{"compound": "polar orthorhombic Hf₀.₅Zr₀.₅O₂ (space group 29) with cation-site Ca at 3.12% and compensating O vacancies on 1.56% of the O sublattice", "system": "coherently strained (111) film, +2% biaxial, disorder represented by one Zr₁₆Hf₁₅CaO₆₃ quasirandom cell, single ferroelectric domain, 1-axis long, 3-axis parallel to the fluorite-referenced polarization", "method": "r2SCAN", "remark": "not checked against measurements", "C44 [GPa]": 77, "C55 [GPa]": 57, "C66 [GPa]": 95}
{"compound": "amorphous In-Ga-O with In:Ga = 1:2", "system": "In atom (bonded to 6 O; 2.83 Å from the defect) at interstitial H (charge -1; as a hydroxyl; nearest metals Ga at 2.5 Å, In at 2.6 Å, Ga at 2.6 Å, In at 2.8 Å and Ga at 2.9 Å)", "method": "r2SCAN", "remark": "not checked against measurements; a learned potential made the glass; metals trap two of the electrons, and in HSE06 such forms are almost never as stable as charge +1; includes a lasting rearrangement of the glass; without the cell's charged background, about 0.2 eV higher per unit of positive charge; with the core hole its sign may differ", "In 1s XPS binding energy shift (initial-state approximation) referenced to the mean of all In sites in the defect-free film [eV]": -0.74, "initial-state chemical shift of the In 1s XPS binding energy from the same atom's defect-free value [eV]": -0.22}